Simulation summary

We ran r²SCAN ΔSCF on r²SCAN+rVV10 geometries on a C atom (bonded to H and 2 C; one of 5 alike) of intact adsorbed SiPh(OMe)3 on OH-terminated m-HfO2(-111) (terminal OH: 2.3 nm⁻², bridging OH: 2.3 nm⁻²) (surface coverage 0.76 nm⁻²) (remark: not checked against measurements) and found that its core-level C 1s binding-energy shift (relative to C bonded to H and 2 C in gaseous SiPh(OMe)3, a mean over 5 such atoms) is -0.76 eV, its initial-state part of the C 1s shift (relative to C bonded to H and 2 C in gaseous SiPh(OMe)3, a mean over 5 such atoms) is 0.10 eV and its final-state (screening) part of the C 1s shift (relative to C bonded to H and 2 C in gaseous SiPh(OMe)3, a mean over 5 such atoms) is -0.86 eV.
We ran PBEsol ΔSCF on r²SCAN+rVV10 geometries on a C atom (bonded to 3 H and C; one of 3 alike) of intact adsorbed dicobalt hexacarbonyl tert-butylacetylene on adsorbate-free Rh(111) (surface coverage 1.01 nm⁻²) (remark: not checked against measurements; partly dissociated, with a bond stretched by over 18%; at best metastable, as a reacted form is lower; a charge-transfer final state, so the main line may lie higher) and found that its core-level C 1s binding-energy shift (relative to C bonded to 3 H and C in gaseous CCTBA, after adding the adsorbate-free surface's work function) is -1.18 eV.
When a C atom (bonded to H and 2 C, and to Co of the surface; one of 2 alike) of intact adsorbed RuCp2 on adsorbate-free Co(0001) (surface coverage 1.19 nm⁻²) is calculated with PBEsol ΔSCF on r²SCAN+rVV10 geometries (remark: not checked against measurements; partly dissociated, with a bond stretched by over 18%; at best metastable, as a reacted form is lower), the core-level C 1s binding-energy shift (relative to C bonded to H, 2 C and Ru in gaseous RuCp2, after adding the adsorbate-free surface's work function) is -1.14 eV.
When a C atom (in a molecule with no bond to the surface; bonded to 3 H and N; one of 10 alike) of intact adsorbed Ta(NMe2)5 on Si(100)-(2×1) with the dangling bond of every dimer atom saturated by one H (surface coverage 0.85 nm⁻²) is calculated with HSE06 ΔSCF on r²SCAN+rVV10 geometries (remark: not checked against measurements), the core-level C 1s binding-energy shift (relative to C bonded to 3 H and N in gaseous Ta(NMe2)5) is -0.95 eV.
When a C atom (in C6H16N2Zr; bonded to 2 H, N and C; one of 2 alike) of the adsorbed product of the step O-H* + O-Zr(NEtMe)3* → (O)2Zr(NEtMe)2* + HNEtMe (earlier: Zr(NEtMe)4 binds at O-H and loses NEtMe as HNEtMe) on amorphous SiO2 with 4.1 OH groups/nm² (surface coverage 0.69 nm⁻²) is calculated with r²SCAN ΔSCF on r²SCAN+rVV10 geometries (remark: not checked against measurements; one small patch, and a learned potential made the glass; the surface is metastable, as it has a lower form; the product may have lower forms), the core-level C 1s binding-energy shift (relative to C bonded to 2 H, N and C in gaseous Zr(NEtMe)4) is 0.22 eV, the initial-state part of the C 1s shift (relative to C bonded to 2 H, N and C in gaseous Zr(NEtMe)4) is 0.84 eV and the final-state (screening) part of the C 1s shift (relative to C bonded to 2 H, N and C in gaseous Zr(NEtMe)4) is -0.62 eV.
We ran PBEsol ΔSCF on r²SCAN+rVV10 geometries on a C atom (in C8H10O2Ru; bonded to 2 H, C and Ru; one of 2 alike) of the adsorbed product of the step Ru(dmbd)(CO)3 → Ru(dmbd)(CO)2* + CO* (dmbd = 2,3-dimethylbutadiene) on (2×2) phase of fcc-site O on Pt(111) at 1/4 ML coverage (surface coverage 0.94 nm⁻²) (remark: not checked against measurements; the program warned about the relaxation's electronic state; the product may have lower forms) and found that its core-level C 1s binding-energy shift (relative to C bonded to 2 H, C and Ru in gaseous Ru(dmbd)(CO)3, after adding the adsorbate-free surface's work function) is -0.24 eV.
When a C atom (bonded to 3 H and N) of intact adsorbed MeNH2 on Ru(0001) slab with H adatoms in threefold fcc sites at full monolayer coverage (surface coverage 0.99 nm⁻²) is calculated with RPBE ΔSCF on r²SCAN+rVV10 geometries (remark: not checked against measurements), the core-level C 1s binding-energy shift (relative to C bonded to 3 H and N in gaseous MeNH2, after adding the adsorbate-free surface's work function) is -0.80 eV.
When a C atom (bonded to 3 C and Pt) of intact adsorbed Pt(MeCp)Me3 on amorphous Al2O3 with 7.2 F per nm² (coverage 0.90 per nm²) is calculated with HSE06 ΔSCF on r²SCAN+rVV10 geometries (remark: not checked against measurements; one small patch, and a learned potential made the glass; the surface is metastable, as it has a lower form), the core-level C 1s binding-energy shift (relative to C bonded to 3 C and Pt in gaseous Pt(MeCp)Me3) is 0.81 eV.